- tetragonal lanthanum nickel gallium silicide LaNi$_2$GaSi [No. 129]: r2SCAN meta-GGA interband ε2 (3 eV) 10, interband ε2 (5 eV) 9.8
- C10H14MnO12 [C2/c]: r2SCAN+U+rVV10 shifted to the HSE06 gap refractive index at long wavelengths 1.74, electronic permittivity 3.02, refractive index at 589 nm 1.79, birefringence at long wavelengths 0.370, birefringence at 589 nm 0.421, Abbe number 20